formula, theory, remark, result
reaction SeO2(OH)2⁺(g) → SeO(OH)2⁺(g) + O(g), ωB97M-V//ωB97X-D3(BJ), "not checked against measurements; unsure, as CCSD(T) disagrees", ΔE of dissociation at 0 K 1.58 eV
Mo(N(CH3)2)* on Mo(321), rev-vdW-DF2, -, "minimum Mo-Mo bond length between adsorbate and surface 2.44 Å; d_min(N–Mo), adsorbate N to surface Mo 2.18 Å; Mo–N bond length in the adsorbate 2.19 Å; C–N bond length in the adsorbate 1.47 Å"